Simulation summary

AuCaLaPd (F-43m) by GGA-PBEsol (remark: without LO-TO splitting) -> highest optical phonon frequency at Γ 178 1/cm
K2LiSb (R3m) by optB88-vdW (remark: without LO-TO splitting) -> highest optical phonon frequency at Γ 264 1/cm
BaSrCa2O2Se2 (P3m1) by MACE-MPA-0 (machine-learned potential) (remark: without LO-TO splitting) -> highest optical phonon frequency at Γ 534 1/cm
ordered Mg0.75Hg0.25S0.5Se0.5 (R3m) by GGA-PBEsol (remark: without LO-TO splitting) -> highest optical phonon frequency at Γ 366 1/cm
MgPbSn2Te4 (P2/m), +4.5% biaxial strain parallel to (001) by PET-MAD-S 1.6 (machine-learned potential) (remark: without LO-TO splitting) -> highest optical phonon frequency at Γ 153 1/cm
ordered SrMgSi0.5Ge0.5 (P4mm) by GGA-PBEsol (remark: without LO-TO splitting) -> highest optical phonon frequency at Γ 289 1/cm
Ag2BaSrSb2 (P-4m2) by SevenNet-l3i5 (machine-learned potential) (remark: without LO-TO splitting) -> highest optical phonon frequency at Γ 140 1/cm
O2RbSb (C2/c) by GGA-PBEsol (remark: without LO-TO splitting) -> highest optical phonon frequency at Γ 594 1/cm